Computed values

DFT (PBEsol) gives MgMnSeTe (Pm) a mean atomic volume of 21.9 Å³/atom.